amorphous As₃₈Ge₂₉Se₃₃ by r2SCAN+rVV10 (remark: a learned potential made the glass; this method failed its lab check; its conductivities tend to be low) -> thermal conductivity (Allen-Feldman, 100 K) 0.168 W m-1 K-1, thermal conductivity (Allen-Feldman, 150 K) 0.180 W m-1 K-1, thermal conductivity (Allen-Feldman, 200 K) 0.186 W m-1 K-1, thermal conductivity (Allen-Feldman, 250 K) 0.189 W m-1 K-1, thermal conductivity (Allen-Feldman, 400 K) 0.192 W m-1 K-1, thermal conductivity (Allen-Feldman, 500 K) 0.192 W m-1 K-1
amorphous Ag₁₅Sb₃₅Se₅₀ by r2SCAN+rVV10 (remark: a learned potential made the glass; this method failed its lab check; its conductivities tend to be low) -> thermal conductivity (Allen-Feldman, 100 K) 0.165 W m-1 K-1, thermal conductivity (Allen-Feldman, 150 K) 0.176 W m-1 K-1, thermal conductivity (Allen-Feldman, 200 K) 0.180 W m-1 K-1, thermal conductivity (Allen-Feldman, 250 K) 0.182 W m-1 K-1, thermal conductivity (Allen-Feldman, 400 K) 0.184 W m-1 K-1, thermal conductivity (Allen-Feldman, 500 K) 0.185 W m-1 K-1
amorphous Si–B–N–H (10 at.% Si, 52 at.% B, 21 at.% N and 17 at.% H, ρ = 1.729 g/cm³) by r2SCAN+rVV10 (remark: a learned potential made the glass; this method failed its lab check; its conductivities tend to be low) -> thermal conductivity (Allen-Feldman, 100 K) 0.312 W m-1 K-1, thermal conductivity (Allen-Feldman, 150 K) 0.465 W m-1 K-1, thermal conductivity (Allen-Feldman, 200 K) 0.588 W m-1 K-1, thermal conductivity (Allen-Feldman, 250 K) 0.684 W m-1 K-1, thermal conductivity (Allen-Feldman, 400 K) 0.864 W m-1 K-1, thermal conductivity (Allen-Feldman, 500 K) 0.930 W m-1 K-1
amorphous Nb73La20Si7 oxide by r2SCAN+rVV10 (remark: a learned potential made the glass; this method failed its lab check; its conductivities tend to be low) -> thermal conductivity (Allen-Feldman, 100 K) 0.392 W m-1 K-1, thermal conductivity (Allen-Feldman, 150 K) 0.524 W m-1 K-1, thermal conductivity (Allen-Feldman, 200 K) 0.616 W m-1 K-1, thermal conductivity (Allen-Feldman, 250 K) 0.683 W m-1 K-1, thermal conductivity (Allen-Feldman, 400 K) 0.796 W m-1 K-1, thermal conductivity (Allen-Feldman, 500 K) 0.833 W m-1 K-1
amorphous Ge₁₇S₅₀Sb₃₃ by r2SCAN+rVV10 (remark: a learned potential made the glass; this method failed its lab check; its conductivities tend to be low) -> thermal conductivity (Allen-Feldman, 600 K) 0.168 W m-1 K-1
amorphous Al₀.₆₂Si₀.₂₈Zr₀.₁O₁.₆₉ by r2SCAN+rVV10 (remark: a learned potential made the glass; this method failed its lab check; its conductivities tend to be low) -> thermal conductivity (Allen-Feldman, 600 K) 1.36 W m-1 K-1
amorphous Ge₁₅P₁₂Se₇₃ by r2SCAN+rVV10 (remark: a learned potential made the glass; this method failed its lab check; its conductivities tend to be low) -> thermal conductivity (Allen-Feldman, 600 K) 0.141 W m-1 K-1
amorphous Sb15Ge13Te48Se24 by r2SCAN+rVV10 (remark: a learned potential made the glass; this method failed its lab check; its conductivities tend to be low) -> thermal conductivity (Allen-Feldman, 600 K) 0.134 W m-1 K-1
amorphous Sb28Ge13Ga6Te53 by r2SCAN+rVV10 (remark: a learned potential made the glass; this method failed its lab check; its conductivities tend to be low) -> thermal conductivity (Allen-Feldman, 600 K) 0.163 W m-1 K-1
amorphous LaOxNy (O:N = 79:21) by r2SCAN+rVV10 (remark: a learned potential made the glass; this method failed its lab check; its conductivities tend to be low) -> thermal conductivity (Allen-Feldman, 600 K) 0.732 W m-1 K-1
amorphous Si–C–H (31 at.% Si, 40 at.% C and 29 at.% H, ρ = 1.736 g/cm³) by r2SCAN+rVV10 (remark: a learned potential made the glass; this method failed its lab check; its conductivities tend to be low) -> thermal conductivity (Allen-Feldman, 600 K) 0.700 W m-1 K-1
amorphous Si–N–H (48 at.% Si, 47 at.% N and 5 at.% H, ρ = 2.860 g/cm³) by r2SCAN+rVV10 (remark: a learned potential made the glass; this method failed its lab check; its conductivities tend to be low) -> thermal conductivity (Allen-Feldman, 600 K) 1.50 W m-1 K-1